HgTeSe2 in P2_1/c / r²SCAN+rVV10 / E_f -0.08 eV atom⁻¹
TiSi2O6 in C2/c / DFT (r2SCAN) / E_f -3.10 eV atom⁻¹